Calculated properties

At the r²SCAN+rVV10 level, Ta(NtBu)(NMe2)3 adsorbed on bare Cu(111) (molecularly adsorbed at 0.67 per nm²) shows a shortest interfacial Ta-Cu bond, adsorbate Ta to substrate Cu of 2.86 Å, a shortest interfacial N-Cu bond, adsorbate N to substrate Cu of 2.04 Å, a maximum change in Ta–N bond length upon adsorption of 0.219 Å and a maximum change in C–N bond length upon adsorption of 0.022 Å.